| Crystal | Symmetry | experiment | Functional | Remark | Result |
|---|---|---|---|---|---|
| β-Sn | I41/amd | - | DFT (PBE) | - | electronic DOS in a window of about ±0.4 eV centered on the Fermi energy 0.479 states/eV per atom |
| B2 RuSi | - | - | DFT (r2SCAN) | - | electronic DOS in a window of about ±0.4 eV centered on the Fermi energy 0.125 states/eV per atom; orientationally averaged unscreened plasma frequency 5.704 eV; ⟨ρλ⟩ (orientational average) 18.14 10⁻¹⁶ Ω m² |
| B2 NiAl | - | - | DFT (PBE) | - | electronic DOS in a window of about ±0.4 eV centered on the Fermi energy 0.431 states/eV per atom |
| Hf₃TiB₈ | P6/mmm | - | MS2 | - | electronic DOS in a window of about ±0.4 eV centered on the Fermi energy 0.109 states/eV per atom |
| Sc₄SN₃ | Pm3̄m | - | DFT (PBEsol) | - | electronic DOS in a window of about ±0.4 eV centered on the Fermi energy 0.149 states/eV per atom; GH 129.5 GPa; Young's modulus E in the Hill approximation 311.7 GPa; maximum zone-centre vibrational frequency of the computational cell 570.6 cm-1; mixing energy relative to ScS and ScN in the Fm3̄m structure 235.5 meV/atom; Voigt-Reuss-Hill Poisson ratio ν_VRH 0.204 |
| TiV₂B₆ | R3̄m | - | LAK | - | electronic DOS in a window of about ±0.4 eV centered on the Fermi energy 0.322 states/eV per atom |
| fcc Pb | - | - | PW91 | doubtful | electronic DOS in a window of about ±0.4 eV centered on the Fermi energy 0.480 states/eV per atom |
| body-centered cubic K | - | - | DFT (r2SCAN) | - | electronic DOS in a window of about ±0.4 eV centered on the Fermi energy 0.707 states/eV per atom |
| TiIn₃N₄ | Pm3̄m | - | DFT (LDA) | - | electronic DOS in a window of about ±0.4 eV centered on the Fermi energy 0.345 states/eV per atom; degree of spin polarisation around EF 33.57 %; GH 92.77 GPa; Young's modulus E in the Hill approximation 241.3 GPa; largest single-site spin moment (m_max) 0.434 μ_B; Voigt-Reuss-Hill Poisson ratio ν_VRH 0.300 |
| W | Im-3m | shear modulus = 150 GPa (soft), Young's modulus = 400 GPa (bulk), C11 = 517 GPa (bcc, single crystal), C12 = 203 GPa (cubic, single crystal, 298 K), C44 = 161 GPa (bcc, single crystal, 298 K) | DFT (PBEsol) | - | electronic DOS in a window of about ±0.4 eV centered on the Fermi energy 0.483 states/eV per atom; GH 156.5 GPa; Young's modulus E in the Hill approximation 404.7 GPa; elastic tensor component C11 546.2 GPa; elastic tensor component C12 215.2 GPa; elastic tensor component C44 150.8 GPa |
| rock-salt TiN | Fm3̄m | - | DFT (r2SCAN) | - | electronic DOS in a window of about ±0.4 eV centered on the Fermi energy 0.408 states/eV per atom |
| C14 ScOs₂ | - | - | DFT (PBEsol) | - | electronic DOS in a window of about ±0.4 eV centered on the Fermi energy 0.894 states/eV per atom; GH 68.53 GPa; Young's modulus E in the Hill approximation 188.9 GPa; elastic tensor component C11 359.6 GPa; elastic tensor component C12 212.0 GPa; elastic tensor component C13 216.0 GPa |